According to r²SCAN, MgInGaF6 (P312, no. 149) has a mean electron mass of 0.80 m_e. According to r²SCAN, ZrNi3Zn9 (C2/m, no. 12) has a permittivity at 633 nm (ε1) of -4.2 and a permittivity at 633 nm (ε2) of 17. At the r2SCAN+rVV10 level, K2Au2NpTe4 (C2/m, no. 12) shows a nearest neighbours (Au–Te) of 2.77 Å, a nearest neighbours (Np–Te) of 3.10 Å and a nearest neighbours (K–Te) of 3.47 Å. According to r2SCAN+rVV10, Ba3Si2P4 (C2/c, no. 15) has an energy of formation of -0.92 eV/atom. At the r2SCAN shifted to the HSE06 gap level, CeCuOSe (P4/nmm) shows a refractive index at 589 nm (across c) of 2.61 and a refractive index at 589 nm (along c) of 2.54. According to r²SCAN, ordered AuIn0.5Ga1.5 (P-1, no. 2) has a plasma frequency of 5.77 eV, a rms Fermi velocity of 8.95 ×10⁵ m/s, a resistivity times mean free path of 13.9 ×10⁻¹⁶ Ω m², a lowest plasma frequency of 4.29 eV, a highest plasma frequency of 6.65 eV and a resistivity times mean free path along best axis of 10.6 ×10⁻¹⁶ Ω m². According to r2SCAN+rVV10, Rb2KAg3P2 (R-3m, no. 166) has a field gradient Vzz (Rb) of 1.53 ×10²¹ V/m², a field gradient's asymmetry (Rb) of 0.00, a quadrupole coupling size (Rb) of 4.95 MHz, a highest NQR line (Rb) of 2.48 MHz, a field gradient Vzz (K) of -1.00 ×10²¹ V/m² and a field gradient's asymmetry (K) of 0.00. At the HSE level, BaMg2S3 (Immm, no. 71) shows a computed least direct gap of 3.34 eV and a computed band gap with spin-orbit coupling of 2.94 eV. According to r2SCAN+rVV10, Cs5TaO4F2 (Amm2, no. 38) has a hole mass (along a) of 1.6 m_e and a hole mass (along b) of 29 m_e. According to r²SCAN, Ni5Pt (P4/mmm, no. 123) has a mean Bader basin volume (Ni) of 10.7 Å³ and a mean Bader basin volume (Pt) of 15.5 Å³. According to r²SCAN, YPd4Sn (C2/m, no. 12) has a mean interband ε2 from 800 to 2500 nm of 40. At the r²SCAN level, Cs2CdCr4O14·2H2O (P-1) shows an electron mass (at 7° from [101]) of 21 m_e, an electron mass (at 3° from [10−1]) of 32 m_e and an electron mass (at 2° from the normal to the ac plane) of 40 m_e. According to r²SCAN, YAg3Ga3 (P2_1/m, no. 11) has a field gradient Vzz (Y) of 2.02 ×10²¹ V/m² and a field gradient's asymmetry (Y) of 0.39. At the r2SCAN+rVV10 level, H3SI (R3m, no. 160) shows a mean electron mass of 0.70 m_e. According to r²SCAN, Ni4Zn9 (I-43m, no. 217) has a volume of 12.8 Å³/atom. According to r²SCAN, NaAc(SO4)2 (P-1) has an electrons per atom (filled shells, Ac 6d) of 1.0, a band centre from the valence band top (filled shells, Ac 6d) of -3.92 eV, an electrons per atom (filled shells, Ac 5f) of 0.4, a band centre from the valence band top (filled shells, Ac 5f) of -3.13 eV, an electrons per atom (filled shells, S 3p) of 1.2 and a band centre from the valence band top (filled shells, S 3p) of -5.98 eV. According to r2SCAN+U, Sr2Ni(PO4)2 (P2_1/c, no. 14) has an energy of formation of -2.84 eV/atom. According to r²SCAN, La6Rh2O (P21/c) has a magnetisation of 0.069 T and a spin polarisation at Fermi level of -5 %. At the r²SCAN level, 1212-type TlSr2CaCu2O7 shows a field gradient Vzz (Tl) of -52.0 ×10²¹ V/m², a field gradient's asymmetry (Tl) of 0.00, a field gradient Vzz (Sr) of -3.83 ×10²¹ V/m², a field gradient's asymmetry (Sr) of 0.00, a quadrupole coupling size (Sr) of 28.3 MHz and a highest NQR line (Sr) of 4.71 MHz. At the r²SCAN level, CaRuCu (Imma, no. 74) shows a width of hyperbolic range of 0.00 eV and a mean interband ε2 from 800 to 2500 nm of 25. According to r2SCAN+U, Y3UO7 (Cmcm, no. 63) has an effective density of valence states at 300 K of 8e+20 per cm³, a distance to the next valence band of its spin of 0.00 eV and a distance to the valence top of the other spin of 0.91 eV. According to r²SCAN, Ca2Cu4SnSb3 (P-4m2, no. 115) has a reflectance (450 nm) of 48 %, a reflectance (550 nm) of 41 %, a reflectance (633 nm) of 38 % and a reflectance (650 nm) of 38 %. At the r²SCAN level, Pa4OsRh3 (Pmm2, no. 25) shows an interband ε2 (0.5 eV) of 61, an interband ε2 (0.75 eV) of 43, an interband ε2 (1 eV) of 33, an interband ε2 (1.25 eV) of 27, an interband ε2 (1.5 eV) of 26 and an interband ε2 (2 eV) of 24. At the r²SCAN level, La2ZnTi2O8 (P-4m2, no. 115) shows an energy of formation of -3.24 eV/atom.